Calculated properties

We ran r2SCAN+rVV10 on the Taᵢ defect in CdI2-type HfS₂ (remark: this charge state isn't settled) and found that its distance from the Ta atom to its nearest neighbour, S (charge +3) is 2.50 Å.

When the Taᵢ defect in zinc-blende CdS is calculated with HSE06, the distance from the Ta atom to its nearest neighbour, S (charge +5) is 2.27 Å, the distance from the Ta atom to its nearest neighbour, S (charge +4) is 2.34 Å, the distance from the Ta atom to its nearest neighbour, S (charge +2) is 2.32 Å and the distance from the Ta atom to its nearest neighbour, S (charge +1) is 2.42 Å.

We ran HSE06 on Ta on W's site in free-standing monolayer WSSe (Janus 2H) (remark: such sites, shapes and spins missed their lab check) and found that its distance from the Ta atom to its nearest neighbour, S (charge -1) is 2.44 Å and its Bader charge of the Ta atom (charge -1) is 1.75 e.